DFT results

With r2SCAN ΔSCF on r2SCAN+rVV10 geometries, we obtain for a Nb atom (bonded to 5 Cl, and to O of the surface) of intact adsorbed NbCl5 on a-HfO$_{2}$ functionalized with OH at 6.7 groups/nm² (coverage 0.84 per nm²) (remark: not checked against measurements; one small patch, and a learned potential made the glass; a bond of the surface opens; less sure, as electrons probably drifted into a level that the hole pulls down; less sure for a transition metal in a compound) a Nb 3d5/2 CLS relative to Nb coordinated to 5 Cl in an isolated NbCl$_{5}$ molecule of -2.68 eV and a screening term in ΔE$_{B}$(Nb 3d5/2) relative to Nb bound to 5 Cl in NbCl$_{5}$(g) of -1.00 eV.